Calculated properties

formula & system & functional & result \\
\hline
free pair of neutral nickel and bromine atoms & lowest of the calculated electronic states & scalar-relativistic r2SCAN & highest occupied orbital eigenvalue ε_H at 1.2 Å -5.57 eV; highest occupied orbital eigenvalue ε_H at 1.3 Å -5.31 eV; highest occupied orbital eigenvalue ε_H at 1.4 Å -5.15 eV; highest occupied orbital eigenvalue ε_H at 1.5 Å -5.06 eV; highest occupied orbital eigenvalue ε_H at 1.6 Å -5.01 eV; highest occupied orbital eigenvalue ε_H at 1.8 Å -4.98 eV \\
free pair of neutral calcium and zirconium atoms & lowest of the calculated electronic states & scalar-relativistic r2SCAN & highest occupied orbital eigenvalue ε_H at 0.25 Å -3.61 eV; highest occupied orbital eigenvalue ε_H at 0.3 Å -4.32 eV; highest occupied orbital eigenvalue ε_H at 0.35 Å -4.65 eV; highest occupied orbital eigenvalue ε_H at 0.4 Å -3.71 eV; highest occupied orbital eigenvalue ε_H at 0.45 Å -3.77 eV; highest occupied orbital eigenvalue ε_H at 0.5 Å -4.04 eV \\
an isolated pair of neutral V and Cu atoms & lowest electronic state found & scalar-relativistic r2SCAN & highest occupied orbital eigenvalue ε_H at 0.5 Å -3.92 eV; highest occupied orbital eigenvalue ε_H at 0.6 Å -2.99 eV; highest occupied orbital eigenvalue ε_H at 0.7 Å -4.20 eV; highest occupied orbital eigenvalue ε_H at 0.8 Å -4.22 eV; highest occupied orbital eigenvalue ε_H at 0.9 Å -4.22 eV; highest occupied orbital eigenvalue ε_H at 1 Å -4.12 eV \\
free pair of neutral rubidium and tellurium atoms & lowest of the calculated electronic states & scalar-relativistic r2SCAN & highest occupied orbital eigenvalue ε_H at 2.2 Å -3.91 eV; highest occupied orbital eigenvalue ε_H at 2.4 Å -4.35 eV; highest occupied orbital eigenvalue ε_H at 2.6 Å -4.13 eV \\
free pair of neutral neon and gallium atoms & lowest of the calculated electronic states & scalar-relativistic r2SCAN & highest occupied orbital eigenvalue ε_H at 1.6 Å -2.86 eV; highest occupied orbital eigenvalue ε_H at 1.8 Å -2.91 eV; highest occupied orbital eigenvalue ε_H at 2 Å -2.97 eV; highest occupied orbital eigenvalue ε_H at 2.2 Å -3.02 eV; highest occupied orbital eigenvalue ε_H at 2.4 Å -3.07 eV; highest occupied orbital eigenvalue ε_H at 2.6 Å -3.11 eV \\
free pair of neutral sodium and zinc atoms & lowest of the calculated electronic states & scalar-relativistic r2SCAN & highest occupied orbital eigenvalue ε_H at 0.15 Å -2.45 eV; highest occupied orbital eigenvalue ε_H at 0.2 Å -2.79 eV; highest occupied orbital eigenvalue ε_H at 0.25 Å -3.34 eV; highest occupied orbital eigenvalue ε_H at 0.3 Å -2.12 eV; highest occupied orbital eigenvalue ε_H at 0.35 Å -2.22 eV; highest occupied orbital eigenvalue ε_H at 0.4 Å -2.62 eV \\
an isolated pair of neutral Zr atoms & lowest electronic state found & scalar-relativistic r2SCAN & highest occupied orbital eigenvalue ε_H at 1.4 Å -3.81 eV; highest occupied orbital eigenvalue ε_H at 1.5 Å -3.46 eV; highest occupied orbital eigenvalue ε_H at 1.6 Å -3.04 eV; highest occupied orbital eigenvalue ε_H at 1.8 Å -2.68 eV; highest occupied orbital eigenvalue ε_H at 2 Å -3.43 eV; highest occupied orbital eigenvalue ε_H at 2.2 Å -3.27 eV \\
free pair of neutral beryllium and cadmium atoms & lowest of the calculated electronic states & scalar-relativistic r2SCAN & highest occupied orbital eigenvalue ε_H at 1.5 Å -4.09 eV; highest occupied orbital eigenvalue ε_H at 1.6 Å -3.98 eV; highest occupied orbital eigenvalue ε_H at 1.8 Å -3.78 eV; highest occupied orbital eigenvalue ε_H at 2 Å -4.21 eV; highest occupied orbital eigenvalue ε_H at 2.2 Å -4.33 eV; highest occupied orbital eigenvalue ε_H at 2.4 Å -4.48 eV \\
free pair of neutral bromine and cadmium atoms & lowest of the calculated electronic states & scalar-relativistic r2SCAN & highest occupied orbital eigenvalue ε_H at 2.2 Å -5.46 eV; highest occupied orbital eigenvalue ε_H at 2.4 Å -5.76 eV \\
free pair of neutral silver and cesium atoms & lowest of the calculated electronic states & scalar-relativistic r2SCAN & highest occupied orbital eigenvalue ε_H at 0.8 Å -2.74 eV; highest occupied orbital eigenvalue ε_H at 0.9 Å -2.76 eV; highest occupied orbital eigenvalue ε_H at 1 Å -3.07 eV; highest occupied orbital eigenvalue ε_H at 1.1 Å -3.22 eV; highest occupied orbital eigenvalue ε_H at 1.2 Å -3.23 eV; highest occupied orbital eigenvalue ε_H at 1.3 Å -3.19 eV \\
Cd–Cd pair (neutral atoms, isolated) & lowest of the calculated electronic states & scalar-relativistic r2SCAN & highest occupied orbital eigenvalue ε_H at 2.4 Å -4.57 eV; highest occupied orbital eigenvalue ε_H at 2.6 Å -4.71 eV; highest occupied orbital eigenvalue ε_H at 2.8 Å -4.84 eV; highest occupied orbital eigenvalue ε_H at 3 Å -4.97 eV \\
free pair of neutral boron and palladium atoms & lowest of the calculated electronic states & scalar-relativistic r2SCAN & highest occupied orbital eigenvalue ε_H at 0.4 Å -3.61 eV; highest occupied orbital eigenvalue ε_H at 0.45 Å -3.70 eV; highest occupied orbital eigenvalue ε_H at 0.5 Å -3.77 eV; highest occupied orbital eigenvalue ε_H at 0.6 Å -3.85 eV; highest occupied orbital eigenvalue ε_H at 0.7 Å -3.54 eV; highest occupied orbital eigenvalue ε_H at 0.8 Å -3.84 eV \\
free pair of neutral vanadium and krypton atoms & lowest of the calculated electronic states & scalar-relativistic r2SCAN & highest occupied orbital eigenvalue ε_H at 0.6 Å -3.15 eV; highest occupied orbital eigenvalue ε_H at 0.7 Å -4.34 eV; highest occupied orbital eigenvalue ε_H at 0.8 Å -4.25 eV; highest occupied orbital eigenvalue ε_H at 0.9 Å -4.72 eV; highest occupied orbital eigenvalue ε_H at 1 Å -4.37 eV; highest occupied orbital eigenvalue ε_H at 1.1 Å -4.40 eV \\
an isolated pair of neutral B and Ir atoms & lowest electronic state found & scalar-relativistic r2SCAN & highest occupied orbital eigenvalue ε_H at 0.5 Å -4.14 eV; highest occupied orbital eigenvalue ε_H at 0.6 Å -4.21 eV; highest occupied orbital eigenvalue ε_H at 0.7 Å -4.31 eV; highest occupied orbital eigenvalue ε_H at 0.8 Å -3.88 eV; highest occupied orbital eigenvalue ε_H at 0.9 Å -4.07 eV; highest occupied orbital eigenvalue ε_H at 1 Å -5.24 eV \\
an isolated pair of neutral Al and Ga atoms & lowest electronic state found & scalar-relativistic r2SCAN & highest occupied orbital eigenvalue ε_H at 1.8 Å -5.19 eV; highest occupied orbital eigenvalue ε_H at 2 Å -4.86 eV; highest occupied orbital eigenvalue ε_H at 2.2 Å -4.58 eV \\
free pair of neutral sulfur and zinc atoms & lowest of the calculated electronic states & scalar-relativistic r2SCAN & highest occupied orbital eigenvalue ε_H at 0.2 Å -4.11 eV; highest occupied orbital eigenvalue ε_H at 0.25 Å -3.91 eV; highest occupied orbital eigenvalue ε_H at 0.3 Å -3.65 eV; highest occupied orbital eigenvalue ε_H at 0.35 Å -3.13 eV; highest occupied orbital eigenvalue ε_H at 0.4 Å -2.92 eV; highest occupied orbital eigenvalue ε_H at 0.45 Å -2.79 eV \\
free pair of neutral lithium and manganese atoms & lowest of the calculated electronic states & scalar-relativistic r2SCAN & highest occupied orbital eigenvalue ε_H at 0.3 Å -4.93 eV; highest occupied orbital eigenvalue ε_H at 0.35 Å -5.05 eV; highest occupied orbital eigenvalue ε_H at 0.4 Å -5.27 eV; highest occupied orbital eigenvalue ε_H at 0.45 Å -5.27 eV; highest occupied orbital eigenvalue ε_H at 0.5 Å -4.92 eV; highest occupied orbital eigenvalue ε_H at 0.6 Å -4.61 eV \\
free pair of neutral palladium and cesium atoms & lowest of the calculated electronic states & scalar-relativistic r2SCAN & highest occupied orbital eigenvalue ε_H at 0.8 Å -2.67 eV; highest occupied orbital eigenvalue ε_H at 0.9 Å -2.27 eV; highest occupied orbital eigenvalue ε_H at 1 Å -2.50 eV; highest occupied orbital eigenvalue ε_H at 1.1 Å -2.69 eV; highest occupied orbital eigenvalue ε_H at 1.2 Å -2.84 eV; highest occupied orbital eigenvalue ε_H at 1.3 Å -2.92 eV \\
free pair of neutral titanium and niobium atoms & lowest of the calculated electronic states & scalar-relativistic r2SCAN & highest occupied orbital eigenvalue ε_H at 0.25 Å -5.28 eV; highest occupied orbital eigenvalue ε_H at 0.3 Å -5.67 eV; highest occupied orbital eigenvalue ε_H at 0.35 Å -5.28 eV; highest occupied orbital eigenvalue ε_H at 0.4 Å -4.77 eV; highest occupied orbital eigenvalue ε_H at 0.45 Å -5.17 eV; highest occupied orbital eigenvalue ε_H at 0.5 Å -4.04 eV \\
free pair of neutral beryllium and rhenium atoms & lowest of the calculated electronic states & scalar-relativistic r2SCAN & highest occupied orbital eigenvalue ε_H at 1.6 Å -4.99 eV; highest occupied orbital eigenvalue ε_H at 1.8 Å -4.35 eV; highest occupied orbital eigenvalue ε_H at 2 Å -4.42 eV \\
free pair of neutral sulfur and chromium atoms & lowest of the calculated electronic states & scalar-relativistic r2SCAN & highest occupied orbital eigenvalue ε_H at 0.5 Å -4.60 eV; highest occupied orbital eigenvalue ε_H at 0.6 Å -6.03 eV; highest occupied orbital eigenvalue ε_H at 0.7 Å -5.81 eV; highest occupied orbital eigenvalue ε_H at 0.8 Å -5.27 eV; highest occupied orbital eigenvalue ε_H at 0.9 Å -4.62 eV; highest occupied orbital eigenvalue ε_H at 1 Å -3.63 eV \\
free pair of neutral potassium and zinc atoms & lowest of the calculated electronic states & scalar-relativistic r2SCAN & highest occupied orbital eigenvalue ε_H at 0.2 Å -2.89 eV; highest occupied orbital eigenvalue ε_H at 0.25 Å -4.46 eV; highest occupied orbital eigenvalue ε_H at 0.3 Å -4.45 eV; highest occupied orbital eigenvalue ε_H at 0.35 Å -4.87 eV; highest occupied orbital eigenvalue ε_H at 0.4 Å -4.69 eV; highest occupied orbital eigenvalue ε_H at 0.45 Å -3.51 eV \\
free pair of neutral ruthenium and rhenium atoms & lowest of the calculated electronic states & scalar-relativistic r2SCAN & highest occupied orbital eigenvalue ε_H at 1.4 Å -3.87 eV; highest occupied orbital eigenvalue ε_H at 1.5 Å -3.90 eV; highest occupied orbital eigenvalue ε_H at 1.6 Å -3.95 eV; highest occupied orbital eigenvalue ε_H at 1.8 Å -4.06 eV; highest occupied orbital eigenvalue ε_H at 2 Å -4.11 eV \\
free pair of neutral gallium and lead atoms & lowest of the calculated electronic states & scalar-relativistic r2SCAN & highest occupied orbital eigenvalue ε_H at 0.8 Å -2.29 eV; highest occupied orbital eigenvalue ε_H at 0.9 Å -5.75 eV; highest occupied orbital eigenvalue ε_H at 1 Å -6.40 eV; highest occupied orbital eigenvalue ε_H at 1.1 Å -6.14 eV; highest occupied orbital eigenvalue ε_H at 1.2 Å -5.82 eV; highest occupied orbital eigenvalue ε_H at 1.3 Å -5.57 eV \\